Ru(0001) surface with a monolayer of hydrogen adsorbed at fcc hollow sites, O atom (in a molecule with no bond to the surface; bonded to C and Hf; O-C 1.39 Å, O-Hf 1.93 Å; one of 3 alike) of intact adsorbed Hf(OMe)4, coverage 0.99 per nm²; r²SCAN+rVV10; height above the adsorbate-free surface's top heavy atom: 3.5 Å
a-Al2O3 functionalized with OH at 7.2 groups/nm², F atom (in a molecule with no bond to the surface; bonded to C; F-C 1.35 Å; one of 2 alike) of intact adsorbed hexafluorobutadiene, coverage 0.90 per nm²; r²SCAN+rVV10 (remark: one small patch, and a learned potential made the glass; the surface is metastable, as it has a lower form); height above the adsorbate-free surface's top heavy atom: 2.3 Å
α-cristobalite SiO2(101) with 4.9 single silanols per nm², F atom (in a molecule with no bond to the surface; bonded to I; F-I 1.83 Å) of intact adsorbed IF5, coverage 0.61 per nm²; r²SCAN+rVV10; height above the adsorbate-free surface's top heavy atom: 3.4 Å
adsorbate-free Ge(100) with buckled Ge-Ge dimers in a p(2×2) arrangement, N atom (in C8H24N4Ta; bonded to 2 C and Ta; N-C 1.45 to 1.46 Å, N-Ta 1.97 Å) of reacted Ta(NMe2)5 (split into C8H24N4Ta (on Ge) and C2H6N (on Ge)), coverage 0.78 per nm²; r²SCAN+rVV10 (remark: other products may be lower); height above the adsorbate-free surface's top heavy atom: 2.8 Å
adsorbate-free Al (111) facet, Cl atom (bonded to Ta, and to Al of the surface; Cl-Ta 2.50 Å, Cl-surface Al 2.32 Å; one of 2 alike) of intact adsorbed TaCl5, coverage 0.91 per nm²; r²SCAN+rVV10; height above the adsorbate-free surface's top heavy atom: 2.7 Å
adsorbate-free hexagonal La2O3(0001), F atom (bonded to 3 La of the surface; F-surface La 2.36 to 2.98 Å) of reacted XeF2 (split into Xe (on La) and 2 × F (on La)), coverage 0.83 per nm²; r²SCAN+rVV10 (remark: other products may be lower); height above the adsorbate-free surface's top heavy atom: 1.0 Å
clean GaAs(110), Cl atom (bonded to B; Cl-B 1.80 Å) of intact adsorbed BCl3, coverage 0.74 per nm²; r²SCAN+rVV10; height above the adsorbate-free surface's top heavy atom: 2.9 Å
a-InGaZnO4 functionalized with OH at 6.9 groups/nm², C atom (in C5H8InO3; bonded to 3 H and C; one of 2 alike) of the adsorbed product of the step O-In(acac)2* + H2O → O-In(OH)(acac)* + Hacac (earlier: In(acac)3 binds at O-H and loses acac as Hacac), coverage 0.86 per nm²; r²SCAN+rVV10 (remark: one small patch, and a learned potential made the glass; the surface is metastable, as it has a lower form; the product may have lower forms); height above the adsorbate-free surface's top heavy atom: 1.5 Å
hydroxyl-covered anatase TiO2(001) with a terminal OH density of 4.7 × 10¹⁴ cm⁻², F atom (bonded to Mo, and to Ti of the surface; F-Mo 2.06 Å, F-surface Ti 2.03 Å) of intact adsorbed MoF6, coverage 0.78 per nm²; r²SCAN+rVV10 (remark: the real surface's full reconstruction is left out; at best metastable, as a reacted form is lower); height above the adsorbate-free surface's top heavy atom: 0.4 Å
bare w-ZnO(10-10), F atom (in F5Mo; bonded to Mo; F-Mo 1.85 Å; one of 2 alike) of reacted MoF6 (split into F5MoO (with O from the slab, on Zn) and F (on Zn)), coverage 0.75 per nm²; r²SCAN+rVV10 (remark: other products may be lower); height above the adsorbate-free surface's top heavy atom: 3.0 Å
adsorbate-free Ta (110) facet, Xe atom (no bond to the surface) of reacted XeF2 (split into Xe (with no bond to the surface) and 2 × F (on Ta)), coverage 0.81 per nm²; r²SCAN+rVV10 (remark: other products may be lower); height above the adsorbate-free surface's top heavy atom: 3.6 Å
adsorbate-free (111) surface of CoSi2 with Si/Co/Si as its top three atomic layers, Cl atom (bonded to W; Cl-W 2.36 Å) of intact adsorbed WCl5, coverage 0.91 per nm²; r²SCAN+rVV10 (remark: may be in another magnetic state; at best metastable, as a reacted form is lower); height above the adsorbate-free surface's top heavy atom: 4.3 Å